Simulation summary

crystal & space group & functional & volume [Å³ per atom] \\
\hline
ZnCa$_2$Ge$_3$ & P6/mmm, No. 191 & DFT (r2SCAN) & 22.1 \\
Nb3Mo3Ge2 & R32 & DFT (r2SCAN) & 15.9 \\
Mn$_5$GeB$_2$ & I4/mcm, No. 140 & DFT (r2SCAN) & 10.7 \\
ScCuSrSe$_3$ & Cmcm, No. 63 & DFT (r2SCAN) & 22.7 \\